First-principles data

Compound, Space group, System, Method, Remark, Result
PtTeCl2, P-1, -, HSE06, -, calculated minimum direct band gap 1.916 eV
Hf5N4, I4/m, "(100) face, 3.5-Å-thick slab", r²SCAN+D3(BJ), -, E_vac − E_F 2.68 eV
La3Y2ScTe6, P-1, "S_Te defect (next to 3 La, 1 Sc and 2 Y), substitution level 1/18", MACE-MPA-0 (machine-learned potential), -, substitution energy E_sub -1.21 eV
TaSSe, R3m, "sheet, 4 layers", LDA, -, D(E) averaged from about 0.2 eV below to about 0.2 eV above E_F 0.794 states/eV per atom
Al4Hf2ZrC6, R3m, "Pb substituting for Al (site 3 of 4), 1 in 16", vdW-DF-cx, doubtful: it includes the strain energy of another functional's geometry, substitution energy E_sub 3.87 eV
Ti3AuC, Pm-3m, "O_C defect, substitution level 1/8", r2SCAN, -, D(E) averaged from about 0.4 eV below to about 0.4 eV above E_F 0.643 states/eV per atom
YIn2SnSe4, P2/m, "Bi_Sn defect, substitution level 1/4", r2SCAN, -, substitution energy E_sub -0.10 eV
La3Pt4Zn4, C2/m, "Ga substituting for Zn, 1 in 12", r2SCAN, -, length of lattice vector a 8.565 Å; b 14.45 Å; lattice parameter c 4.148 Å; average distance from the impurity site to the 10 nearest atoms 2.931 Å; ΔV_atom/V_atom 0.065 %
La6As2SbBiP2, C2/m, -, MACE-MPA-0 (machine-learned potential), -, isotropic aggregate V_S 2.502 km s⁻¹; Debye temperature from elastic constants 262.1 K
YGeBi, Cmcm, "(001) face, 8.3-Å-thick slab", vdW-DF-cx, -, D(E) averaged from about 0.2 eV below to about 0.2 eV above E_F 0.480 states/eV per atom
Co2AgCu, R-3m, "(11-20) face, 3.9-Å-thick slab", HSE06, -, calculated band gap 0.00 eV
HfTiNi2Si2, Pmn2_1, "(100) face, 5.5-Å-thick slab", r2SCAN, -, E_vac − E_F 4.50 eV
manganese diantimonide, Pa-3, "(001) face, 12.9-Å-thick slab", HSE06, -, calculated band gap 0.00 eV
Hf4InN3, P6_3/mmc, "H_i× defect, 48-site supercell", PBEsol, doubtful, D(E) averaged from about 0.4 eV below to about 0.4 eV above E_F 0.254 states/eV per atom
Ta3NbC, C2/m, "(110) face, 12.5-Å-thick slab", HSE12s, -, calculated band gap 0.00 eV
cadmium iodide, P-3m1, "sheet, 2 monolayers", r²SCAN+D3(BJ), -, EA 3.81 eV